Q: What does r2SCAN give for hexagonal Ca3Mg6Si5 (P6_3/m)?
A: The net magnetization is 0.00 μB/atom.